Task: estimate the r2SCAN+U shifted to the HSE06 gap result for ZnTiV(PO$_4$)$_3$ [Cc].
Answer: theoretical excess of the optical onset over the energy gap 0.10 eV, direct optical absorption onset E$_{onset}$ at 10 μm⁻¹ 2.97 eV, direct absorption coefficient at 589 nm 0.00 per μm and photovoltaic efficiency limit of a 0.5 μm film from direct optical transitions 7.2 %

Q: What does r2SCAN shifted to the HSE06 gap give for Ba2MnN3 [Cmce]?
A: The theoretical excess of the optical onset over the energy gap is 0.23 eV, the direct optical absorption onset E$_{onset}$ at 10 μm⁻¹ is 1.77 eV, the direct absorption coefficient at 589 nm is 13 per μm and the photovoltaic efficiency limit of a 0.5 μm film from direct optical transitions is 25.3 %.